Calculated properties

- MgRhZr in No. 62, (001) facet, thickness t = 16.3 Å: r2SCAN-L (remark: doubtful: it includes the strain energy of another functional's geometry) surface energy 1.81 J/m2
- Ag2CuSbTe4 in No. 121, (100) facet, thickness t = 9.3 Å: SevenNet-l3i5 (machine-learned potential) surface energy 0.26 J/m2
- Na2PtS2 in Immm, (100) surface, 10.6 Å film: rSCAN (remark: doubtful: it includes the strain energy of another functional's geometry) surface energy 1.29 J/m2
- AuBiInNi3 in No. 156, (11-20) facet, thickness t = 6.6 Å: AM05 (remark: doubtful: it includes the strain energy of another functional's geometry) surface energy 1.14 J/m2
- InAl2As3 in Cmc21, (100) surface, 12.3 Å film: DFT (r2SCAN) surface energy 0.73 J/m2
- Al4Mg2Sr3 in No. 12, (110) facet, thickness t = 8.8 Å: BEEF-vdW (remark: doubtful: it includes the strain energy of another functional's geometry) surface energy 0.56 J/m2
- AuCu2 in No. 139, (110) facet, thickness t = 8.6 Å: EAM (force field) surface energy 1.34 J/m2
- Hf3TiIn in Cmcm, (001) surface, 6.5 Å film: GAM (remark: doubtful: it includes the strain energy of another functional's geometry) surface energy 2.01 J/m2
- Al3AuRh2Zr3 in No. 189, (10-10) facet, thickness t = 6.3 Å: DFT-PBEsol surface energy 2.18 J/m2
- DyIn2Ni in No. 63, (001) facet, thickness t = 3.7 Å: DFT (r2SCAN) surface energy 1.26 J/m2
- CsRbAuP in Ama2, (010) surface, 19.0 Å film: DFT (LDA) (remark: doubtful: it includes the strain energy of another functional's geometry) surface energy 0.62 J/m2
- V3CrAl2C2 in P3m1, (11-20) surface, 4.3 Å film: DFT (r2SCAN) (remark: doubtful: it includes the strain energy of another functional's geometry) surface energy 2.83 J/m2
- wolframite-type GaO4Ta in No. 13, (001) facet, thickness t = 12.4 Å: DFT (LDA) (remark: doubtful: it includes the strain energy of another functional's geometry) surface energy 1.83 J/m2
- CaZn5Zr4 in No. 123, (101) facet, thickness t = 13.2 Å: hybrid DFT (HSE06) (remark: doubtful: it includes the strain energy of another functional's geometry) surface energy 1.66 J/m2
- CN2Na2 in No. 12, (010) facet, thickness t = 19.8 Å: MACE-MPA-0 (machine-learned potential) surface energy 0.38 J/m2
- LaPdSn2 in Cmcm, (100) surface, 4.5 Å film: MACE-MPA-0 (machine-learned potential) surface energy 0.75 J/m2
- Fe2NiW in No. 119, (100) facet, thickness t = 7.2 Å: DFT (r2SCAN) surface energy 2.90 J/m2
- ScHfN in P3m1, (11-20) surface, 6.4 Å film: HISS (remark: doubtful: it includes the strain energy of another functional's geometry) surface energy 1.97 J/m2
- IrPdSi2 in Pmc21, (010) surface, 12.1 Å film: DFT (r2SCAN) surface energy 1.97 J/m2
- V4Cr in R-3m, (10-11) surface, 6.9 Å film: DFT-PBEsol surface energy 3.16 J/m2
- SbTaTi in No. 139, (100) facet, thickness t = 8.0 Å: HISS (remark: doubtful: it includes the strain energy of another functional's geometry) surface energy 1.83 J/m2
- AuLaN in No. 129, (100) facet, thickness t = 3.6 Å: hybrid DFT (HSE06) (remark: doubtful: it includes the strain energy of another functional's geometry) surface energy 0.99 J/m2
- Co2Fe3Ni3 in No. 99, (110) facet, thickness t = 5.2 Å: hybrid DFT (HSE06) (remark: doubtful: it includes the strain energy of another functional's geometry) surface energy 1.67 J/m2
- CdHg3S2Te2 in No. 160, (11-20) facet, thickness t = 4.4 Å: DFT-PBEsol surface energy 0.14 J/m2